{"formula": "wurtzite GaN with Zn on 6.25% of the cation sites and W on 2.08% of the cation sites", "case": "stress-free, one quasi-random Ga44Zn3WN48 cell", "xc": "r2SCAN", "remark": "not checked against measurements", "√(C_33^D/ρ) [km/s]": 7.76}
{"formula": "wz-AlN with a cation-site Sc concentration of 8.33%", "case": "film orientation (0001), -2% biaxial strain, Al44Sc4N48 simulation cell, one quasi-random structure", "xc": "LDA", "remark": "not checked against measurements", "√(C_33^D/ρ) [km/s]": 10.74}
{"formula": "wurtzite ZnO with Be on 33.3% of the cation sites", "case": "stress-free, one quasi-random Zn32Be16O48 cell", "xc": "r²SCAN+rVV10", "remark": "not checked against measurements", "√(C_33^D/ρ) [km/s]": 7.20}
{"formula": "wurtzite Al0.75Sc0.25N with Be on 4.17% of the cation sites and O on 4.17% of the anion sites", "case": "fully relaxed, single Al34Sc12Be2N46O2 SQS", "xc": "HSE06", "√(C_33^D/ρ) [km/s]": 9.32}
{"formula": "AlN (wurtzite), Mg content 25% and Ti content 25% of cation sites", "case": "fully relaxed, single Al24Mg12Ti12N48 SQS", "xc": "r²SCAN+rVV10", "√(C_33^D/ρ) [km/s]": 8.63}
{"formula": "wurtzite GaN with Be on 16.7% of the cation sites and Ti on 16.7% of the cation sites", "case": "stress-free, one quasi-random Ga32Be8Ti8N48 cell", "xc": "r2SCAN", "remark": "not checked against measurements", "√(C_33^D/ρ) [km/s]": 7.81}
{"formula": "Si-substituted wurtzite Al0.75Sc0.25N (cation-site fraction 18.8%) with compensating cation vacancies (cation-site fraction 6.25%)", "case": "fully relaxed, single Al24Sc12Si9N48 SQS", "xc": "PBEsol", "√(C_33^D/ρ) [km/s]": 8.49}
{"formula": "wurtzite GaN with Sb on 25% of the cation sites", "case": "stress-free, one quasi-random Ga36Sb12N48 cell", "xc": "HSE06", "remark": "not checked against measurements", "√(C_33^D/ρ) [km/s]": 6.72}
{"formula": "wurtzite AlN with Si on 6.25% of the cation sites and compensating vacancies on 2.08% of the cation sites", "case": "(0001) film at +1% biaxial strain, one quasi-random Al44Si3N48 cell", "xc": "LDA", "remark": "not checked against measurements", "√(C_33^D/ρ) [km/s]": 10.61}
{"formula": "wurtzite AlN with Sb on 4.17% of the cation sites", "case": "stress-free, one quasi-random Al46Sb2N48 cell", "xc": "HSE06", "√(C_33^D/ρ) [km/s]": 10.35}
{"formula": "wz-AlN with a cation-site Nd concentration of 33.3%", "case": "fully relaxed, single Al32Nd16N48 SQS", "xc": "r²SCAN+rVV10", "√(C_33^D/ρ) [km/s]": 7.09}
{"formula": "GaN (wurtzite), Mg content 8.33% and Ti content 8.33% of cation sites", "case": "fully relaxed, single Ga40Mg4Ti4N48 SQS", "xc": "r²SCAN+rVV10", "remark": "not checked against measurements", "√(C_33^D/ρ) [km/s]": 7.88}
{"formula": "ZnO (wurtzite), Li content 4.17% and In content 4.17% of cation sites", "case": "fully relaxed, single Zn44Li2In2O48 SQS", "xc": "HSE06", "remark": "not checked against measurements", "√(C_33^D/ρ) [km/s]": 6.26}
{"formula": "wurtzite GaN with Ca on 8.33% of the cation sites and Ti on 8.33% of the cation sites", "case": "(0001) film at -2% biaxial strain, one quasi-random Ga40Ca4Ti4N48 cell", "xc": "PBEsol", "remark": "not checked against measurements", "√(C_33^D/ρ) [km/s]": 7.59}
{"formula": "vacancy-compensated Be-doped wurtzite GaN (Be on 18.8% of cation sites, vacancies on 6.25% of N sites)", "case": "fully relaxed, single Ga39Be9N45 SQS", "xc": "r2SCAN", "remark": "not checked against measurements", "√(C_33^D/ρ) [km/s]": 8.06}
{"formula": "wz-ZnO with a cation-site Ca concentration of 8.33%", "case": "film orientation (0001), +2% biaxial strain, Zn44Ca4O48 simulation cell, one quasi-random structure", "xc": "r2SCAN", "remark": "not checked against measurements", "√(C_33^D/ρ) [km/s]": 5.91}
{"formula": "vacancy-compensated Zn-doped wurtzite Al0.75Sc0.25N (Zn on 18.8% of cation sites, vacancies on 6.25% of N sites)", "case": "fully relaxed, single Al27Sc12Zn9N45 SQS", "xc": "HSE06", "√(C_33^D/ρ) [km/s]": 7.88}
{"formula": "GaN (wurtzite), Be content 16.7% and Si content 16.7% of cation sites", "case": "fully relaxed, single Ga32Be8Si8N48 SQS", "xc": "r²SCAN+rVV10", "remark": "not checked against measurements", "√(C_33^D/ρ) [km/s]": 8.84}
{"formula": "wurtzite Ga0.75Sc0.25N with O on 12.5% of the anion sites and compensating vacancies on 4.17% of the cation sites", "case": "stress-free, one quasi-random Ga34Sc12N42O6 cell", "xc": "HSE06", "remark": "not checked against measurements", "√(C_33^D/ρ) [km/s]": 7.17}
{"formula": "wz-GaN with a cation-site Nd concentration of 16.7%", "case": "fully relaxed, single Ga40Nd8N48 SQS", "xc": "HSE06", "remark": "not checked against measurements", "√(C_33^D/ρ) [km/s]": 6.86}
{"formula": "wurtzite AlN with Ca on 8.33% of the cation sites and Si on 8.33% of the cation sites", "case": "(0001) film at -1% biaxial strain, one quasi-random Al40Ca4Si4N48 cell", "xc": "r²SCAN+rVV10", "remark": "not checked against measurements", "√(C_33^D/ρ) [km/s]": 10.69}
{"formula": "GaN (wurtzite), Sr content 8.33% and Si content 8.33% of cation sites", "case": "fully relaxed, single Ga40Sr4Si4N48 SQS", "xc": "r2SCAN", "remark": "not checked against measurements", "√(C_33^D/ρ) [km/s]": 7.53}
{"formula": "wz-AlN with a cation-site B concentration of 16.7%", "case": "film orientation (0001), -1% biaxial strain, Al40B8N48 simulation cell, one quasi-random structure", "xc": "PBEsol", "remark": "not checked against measurements", "√(C_33^D/ρ) [km/s]": 11.09}
{"formula": "AlN (wurtzite), Mg content 16.7% and Hf content 16.7% of cation sites", "case": "film orientation (0001), +2% biaxial strain, Al32Mg8Hf8N48 simulation cell, one quasi-random structure", "xc": "PBEsol", "remark": "not checked against measurements", "√(C_33^D/ρ) [km/s]": 7.12}